Calculated properties

When monoclinic Ba1 Cd1 H6 Ru1 (Cm, no. 8) is calculated with HSE06, the theoretical smallest direct gap is 2.365 eV. When normal spinel Zn2SnO4 (Fd-3m) (on the lattice of Zn2PbO4) is calculated with r²SCAN, the theoretical smallest direct gap is 0.952 eV. When orthorhombic Cd1 Li2 Rb2 Se4 Zn1 (C222, no. 21) is calculated with HSE06, the theoretical smallest direct gap is 2.708 eV. We ran HSE06 on rhombohedral Au1 S2 Sc1 (R3̄m, no. 166) and found that its theoretical smallest direct gap is 3.125 eV and its hole mass (harmonic mean over directions) is 0.421 m_e.